r²SCAN run on L12 PtNi3, substitutional beryllium on the nickel site, on 1 of 24 sublattice sites finished: density of states within about 0.4 eV of the Fermi level = 1.085 states/eV per atom, spin polarisation near the Fermi level = -69.85 %, net spin moment of the cell = 21.27 μB, largest spin moment on one atom = 0.943 μB
HSE06 run on Ti6N in P-31m finished: density of states within about 0.4 eV of the Fermi level = 0.479 states/eV per atom
HSE06 run on D022 titanium trialuminide, substitutional molybdenum on the titanium site, on 1 of 9 sublattice sites finished: density of states within about 0.4 eV of the Fermi level = 0.304 states/eV per atom
r2SCAN-L run on Y2Pt3AlSi4 in P-4m2, neutral nitrogen interstitial, periodic cell with 30 atoms finished: density of states within about 0.4 eV of the Fermi level = 0.311 states/eV per atom